Computed values

a Si vacancy with added 3 H near the interface of Si4O5N2 on Si(001), 3.4 Å into the Si from interface 1 / r²SCAN (remark: one site in one model; a nearby site is lower; a lower state of another sort isn't counted; a broken-symmetry spin state; not checked against measurements) / passivation reaction energy (negative if exothermic) exchanging atoms with H2 molecules (Fermi level at mid-gap of Si) -2.57 eV
a regular Si-Si bond with added 2 H near the interface of SiO2 on relaxed Si0.5Ge0.5(001), 0.7 Å into the Si0.5Ge0.5 from interface 2 / HISS (remark: one site in one model; not checked against measurements) / passivation reaction energy (negative if exothermic) exchanging atoms with H2 molecules (Fermi level at mid-gap of Si0.5Ge0.5) -0.18 eV